First-principles data

We ran r2SCAN on La2GeSi3 [Fmmm] and found that its PDOS(EF) of lanthanum 5d orbitals per eV per atom of La is 0.64, its PDOS(EF) of lanthanum 4f orbitals per eV per atom of La is 0.22, its PDOS(EF) of germanium 4s orbitals per eV per atom of Ge is 0.13, its PDOS(EF) of germanium 4p orbitals per eV per atom of Ge is 0.36 and its PDOS(EF) of silicon 3p orbitals per eV per atom of Si is 0.37.